Task: estimate the mBEEF result for Co6BSn2 in Fm-3m.
Answer: magnetic moment 0.90 μB/atom

Q: What does DFT (PBEsol) give for Co5Si3 in Cmmm?
A: The magnetic moment is 0.08 μB/atom.